Computed values

[r2SCAN-D4//ωB97X-D3(BJ)] the gas-phase dissociative electron attachment e⁻ + NbF4(OiPr) → NbF3(OiPr)⁻ + F (remark: not checked against measurements): 0 K thermochemical limit for the reaction = 4.64 eV
[r2SCAN-D4//ωB97X-D3(BJ)] the gas-phase dissociative electron attachment e⁻ + CrO2(NEtMe)2 → CrO(NEtMe)2⁻ + O (remark: not checked against measurements; the double hybrid and the other functionals disagree): 0 K thermochemical limit for the reaction = 4.65 eV
[ωB97M-V//ωB97X-D3(BJ)] the gas-phase ion-pair formation e⁻ + ZrPh(OMe)3 → Zr(OMe)3⁺ + Ph⁻ + e⁻ (remark: not checked against measurements): 0 K thermochemical limit for the reaction = 8.28 eV
[ωB97M-V//ωB97X-D3(BJ)] gas-phase ion-pair formation e⁻ + V(NtBu)I3 → VI3⁻ + NtBu⁺ (rearranged) + e⁻ (remark: not checked against measurements; far from the other functionals; the double hybrid and the other functionals disagree): 0 K thermochemical limit for the reaction = 5.97 eV
[PBE0-D3(BJ)//ωB97X-D3(BJ)] gas-phase ion-pair formation e⁻ + CoEt(CO)4 → Co(CO)4⁻ + C2H5⁺ + e⁻ (remark: not checked against measurements; the double hybrid and the other functionals disagree): 0 K thermochemical limit for the reaction = 7.03 eV
[ωB97M-V//ωB97X-D3(BJ)] gas-phase dissociative electron attachment e⁻ + RuH(hfac)(CO)2 → RuH(CO)2 + hfac⁻, hfac: hexafluoroacetylacetonato (remark: not checked against measurements): 0 K thermochemical limit for the reaction = 0.68 eV
[PBE0-D3(BJ)//ωB97X-D3(BJ)] gas-phase dissociative electron attachment e⁻ + NbCl5(NCMe) → NbCl4(NCMe) + Cl⁻, NCMe: acetonitrile (remark: not checked against measurements): 0 K thermochemical limit for the reaction = -0.68 eV
[CCSD(T)//ωB97X-D3(BJ)] gas-phase dissociative electron attachment e⁻ + Ir(Me-amd) → Ir + Me-amd⁻, Me-amd: N,N'-dimethylacetamidinato (remark: not checked against measurements; includes a large, rough spin-orbit shift): 0 K thermochemical limit for the reaction = 1.43 eV
[CCSD(T)//ωB97X-D3(BJ)] gas-phase dissociative electron attachment e⁻ + SiCl3(NHtBu) → SiCl3⁻ + NHtBu (remark: not checked against measurements): 0 K thermochemical limit for the reaction = 1.63 eV
[B2GP-PLYP-D3(BJ)//ωB97X-D3(BJ)] gas-phase dissociative ionization e⁻ + Mg(NH2)(NHtBu) → Mg(NH2) + NHtBu⁺ (rearranged) + 2 e⁻ (remark: not checked against measurements): 0 K thermochemical limit for the reaction = 8.24 eV
[PBE0-D3(BJ)//ωB97X-D3(BJ)] gas-phase dissociative ionization e⁻ + Zr(OMe)4(SMe2) → Zr(OMe)4 + Me2S⁺ + 2 e⁻ (remark: not checked against measurements): 0 K thermochemical limit for the reaction = 8.82 eV
[CCSD(T)//ωB97X-D3(BJ)] gas-phase dissociative ionization e⁻ + AuMe(PMe3) → AuMe⁺ + PMe3 + 2 e⁻ (remark: not checked against measurements): 0 K thermochemical limit for the reaction = 11.46 eV
[B2GP-PLYP-D3(BJ)//ωB97X-D3(BJ)] the gas-phase dissociative electron attachment e⁻ + LaH(iPr)2 → La(iPr)2⁻ + H (remark: not checked against measurements): 0 K thermochemical limit for the reaction = 2.36 eV
[r2SCAN-D4//ωB97X-D3(BJ)] gas-phase dissociative electron attachment e⁻ + Co(CO)(NO)(thf) → Co(NO)(thf)⁻ (as loosely held pieces) + CO, thf: tetrahydrofuran (remark: not checked against measurements): 0 K thermochemical limit for the reaction = 1.96 eV
[CCSD(T)//ωB97X-D3(BJ)] the gas-phase dissociative ionization e⁻ + WCl4(OH) → WCl4⁺ + OH + 2 e⁻ (remark: not checked against measurements): 0 K thermochemical limit for the reaction = 11.67 eV
[r2SCAN-D4//ωB97X-D3(BJ)] the gas-phase ion-pair formation e⁻ + PMe2(OiPr) → PMe(OiPr)⁺ + CH3⁻ + e⁻ (remark: not checked against measurements): 0 K thermochemical limit for the reaction = 9.85 eV